1. Sr3Cu2Al2O5Se2 in I4/mmm: HSE06 calculated band gap 2.43 eV
2. Na2BaCuGaSi3 in Pmn21: r2SCAN volume 23.5 Å³/atom
3. SiOS3 in R-3: r2SCAN+rVV10 volume 21.8 Å³/atom
4. Mn2Fe3O2 in I4/mmm: r2SCAN bulk modulus 126 GPa
5. MgZn7Ge4O16 in P2: HSE06 calculated band gap 3.85 eV
6. Ni2In-type Zr2Al (10-12) surface: r2SCAN work function 3.77 eV
7. Mg11Cd6Zn12SnSe30 in P1: HSEsol calculated band gap 1.35 eV
8. Zn3Te4 in C2/c, (10-4) surface, slab: large: the study of adsorption in HSE06 (starting from r2SCAN+rVV10's structures) adsorption energy of CO by HSE06 -0.23 eV
9. In2O3 in P-3m1, no spin: r2SCAN+rVV10 density 6.65 g/cm³, cohesive energy 4.41 eV/atom, states at Fermi level 0.023 per eV per atom [observed: In2O3 (Ia-3): cohesive energy 4.46 eV per atom (heats of formation); In2O3 (phase not stated): density 7.179 g/cm³ (cubic)]
10. Pd2Te3 in R-3: r2SCAN shear modulus 21 GPa, Young's modulus 56 GPa
11. rubidium scandium double tungstate (RbScW2O8) in P2/c: r2SCAN+rVV10 shear modulus 36 GPa, Young's modulus 96 GPa
12. RuP2O6 in C2/c: r2SCAN+rVV10 density 4.05 g/cm³, energy above competing phases 92 meV/atom, cohesive energy 5.29 eV/atom